DFT results

| formula | case | theory | remark | result |
|---|---|---|---|---|
| unpassivated (110) face of rutile-structured TiO2 | ordered monolayer of the thiol C11H25NS (R-SH → RS* + H*, R = 11-aminoundecyl, H* on a surface anion), coverage 2.61 molecules nm⁻², 1 per surface cell | r2SCAN+rVV10 on rev-vdW-DF2 geometries | this kind of calculation missed its lab check; sensitive to the slab's thickness; such changes were mostly too negative | change in work function on coating (the step in the vacuum level, with no band bending) -1.40 eV |
| unmodified iridium (111) | ordered monolayer of the carboxylic acid C7H5F9O2 (R-COOH → RCOO* + ½ H2, R = 1H,1H,2H,2H-perfluorohexyl), coverage 3.14 molecules nm⁻², 2 per surface cell | BEEF-vdW on rev-vdW-DF2 geometries | this kind of calculation missed its lab check; such changes were mostly too negative | change in work function on coating 0.21 eV |
| unmodified aluminum (111) | ordered monolayer of the sulfonic acid C4H10O3S (R-SO3H → RSO3* + ½ H2, R = butyl), coverage 4.15 molecules nm⁻², 2 per surface cell | r2SCAN+rVV10 on rev-vdW-DF2 geometries | this kind of calculation missed its lab check; such changes were mostly too negative; a thicker slab binds a little more weakly | change in work function on coating -1.00 eV |
| bare Ag(111) | ordered monolayer of the alcohol C10H5F17O (R-OH → RO* + ½ H2, R = 1H,1H,2H,2H-perfluorodecyl), 2.32 molecules per nm², 1 per cell | r2SCAN+rVV10 on rev-vdW-DF2 geometries | this kind of calculation missed its lab check; such changes were mostly too negative | change in work function on coating -0.03 eV |
| bare Ta(110) | ordered monolayer of the phosphonic acid C6H7O3P (R-PO(OH)2 → RPO3* + H2, R = phenyl), 5.21 molecules per nm², 2 per cell | r2SCAN+rVV10 on rev-vdW-DF2 geometries | this kind of calculation missed its lab check; such changes were mostly too negative | change in work function on coating -3.19 eV |
| bare Rh(111) | ordered monolayer of the phosphonic acid C6H7O3P (R-PO(OH)2 → RPO3* + H2, R = phenyl), 3.22 molecules per nm², 1 per cell | BEEF-vdW on rev-vdW-DF2 geometries | this kind of calculation missed its lab check; such changes were mostly too negative | change in work function on coating -0.89 eV |
| unmodified tungsten (110) | ordered monolayer of the carboxylic acid C12H24O2 (R-COOH → RCOO* + ½ H2, R = undecyl), coverage 4.04 molecules nm⁻², 2 per surface cell | r2SCAN+rVV10 on rev-vdW-DF2 geometries | this kind of calculation missed its lab check; such changes were mostly too negative; a carboxylate has bent over, and binds through its carbon too | change in work function on coating -1.66 eV |
| pristine (110) face of NiAl | ordered monolayer of the thiol C6H5F9S (R-SH → RS* + ½ H2, R = 1H,1H,2H,2H-perfluorohexyl), coverage 2.47 molecules nm⁻², 2 per surface cell | BEEF-vdW on rev-vdW-DF2 geometries | this kind of calculation missed its lab check; such changes were mostly too negative | change in work function on coating -0.01 eV |
| bare monoclinic ZrO2(001) | ordered monolayer of the amine C8H19N (R-NH2 → RNH2*, R = octyl), 3.73 molecules per nm², 1 per cell | rev-vdW-DF2 | this kind of calculation missed its lab check; such changes were mostly too negative; the surface may rebuild to a lower form | change in work function on coating (the step in the vacuum level, with no band bending) -2.33 eV |
| bare tetragonal SrTiO3(001), SrO-ended | ordered monolayer of the carboxylic acid C19H38O2 (R-COOH → RCOO* + H*, R = octadecyl, H* on a surface anion), coverage 4.95 molecules nm⁻², 3 per surface cell | optB88-vdW on rev-vdW-DF2 geometries | this kind of calculation missed its lab check; such changes were mostly too negative | change in work function on coating (the step in the vacuum level, with no band bending) 2.05 eV |
| bare θ-TaN(0001), ending in Ta | ordered monolayer of the amine C4H11N (R-NH2 → RNH2*, R = butyl), 3.84 molecules per nm², 2 per cell | optB88-vdW on rev-vdW-DF2 geometries | this kind of calculation missed its lab check; such changes were mostly too negative; noisy by about 0.05 eV | change in work function on coating -2.60 eV |
| pristine (110) face of RuO2 | ordered monolayer of the alcohol C4H10O (R-OH → RO* + H*, R = butyl, H* on a surface anion), coverage 2.55 molecules nm⁻², 1 per surface cell | optB88-vdW on rev-vdW-DF2 geometries | this kind of calculation missed its lab check; r2SCAN+rVV10's magnetism here may be an artefact; such changes were mostly too negative; noisy by about 0.05 eV; without spin, though the layer may be magnetic | change in work function on coating -0.94 eV |
| OH-terminated α-Al2O3(0001) with a bridging OH density of 15.3 nm⁻² | ordered monolayer of the silanetriol C6H3F5O3Si (O-H* + R-Si(OH)3 → O-Si(OH)2R* + H2O, R = pentafluorophenyl), coverage 3.41 molecules nm⁻², 2 per surface cell | BEEF-vdW on rev-vdW-DF2 geometries | this kind of calculation missed its lab check; such changes were mostly too negative; the silanes aren't cross-linked | change in work function on coating (the step in the vacuum level, with no band bending) 1.89 eV |
| diamond(111), with one H on each top C atom | ordered monolayer of the alkyne C20H38 (C-H* + R-C≡CH → C-CH=CHR*, R = octadecyl), 4.56 molecules per nm², 1 per cell | optB88-vdW on rev-vdW-DF2 geometries | this kind of calculation missed its lab check; such changes were mostly too negative | change in work function on coating (the step in the vacuum level, with no band bending) -0.48 eV |
| pristine (10-10) face of GaN | ordered monolayer of the alcohol C4H10O (R-OH → RO* + H*, R = butyl, H* on a surface anion), coverage 4.06 molecules nm⁻², 2 per surface cell | BEEF-vdW on rev-vdW-DF2 geometries | this kind of calculation missed its lab check; such changes were mostly too negative | change in work function on coating (the step in the vacuum level, with no band bending) -0.24 eV |
| pristine (100) face of TiN | ordered monolayer of the phosphonic acid C6H6F9O3P (R-PO(OH)2 → RPO3H* + ½ H2, R = 1H,1H,2H,2H-perfluorohexyl), coverage 3.2 molecules nm⁻², 2 per surface cell | BEEF-vdW on rev-vdW-DF2 geometries | this kind of calculation missed its lab check; such changes were mostly too negative | change in work function on coating 1.67 eV |